Q: What does DFT-PBE give for CsF6KPb2 (space group P4/mmm)?
A: The theoretical least direct gap is 3.02 eV.

Q: What does hybrid DFT (HSE06) give for AlReSi (space group I4mm)?
A: The theoretical least direct gap is 1.40 eV.